DFT results

With HISS, we obtain for a neutral Mo-on-Hf antisite in HfZrMoIr in F-43m (32-atom cell) a DOS within ~0.4 eV of E_F of 0.471 states/eV per atom.
Calculations on rhombohedral CaKBr3 in R-3, #148 with HSE06 yield a unit-cell edge length a of 7.662 angstrom, a cell parameter along the c axis of 21.88 angstrom, a mass density of 2.857 g/cm³, a mean nearest-neighbour distance of 2.979 angstrom and a shortest interatomic distance of 2.910 angstrom.
With r2SCAN, we obtain for tetragonal NiPdPtFe in I-4m2, #119 a DOS within ~0.2 eV of E_F of 0.854 states/eV per atom, an average electron speed at the Fermi level of 2.994 10⁵ m/s, a DOS spin polarization near E_F of -62.20 % and a maximum atom-resolved spin moment of 3.332 μ_B.
With r2SCAN, we obtain for the (110) surface of WMn2Ga in P4/mmm (4.2 Å film) (remark: doubtful) a surface energy per unit area of 1.80 J m-2.